Calculated properties

Within HSE12, K₂NaI₂Br [Immm, No. 71] is found to have a theoretical band gap of 5.21 eV. CdMg₄S₂Se₃ [Imm2, No. 44] was studied in HSE06, where its theoretical band gap equals 3.04 eV.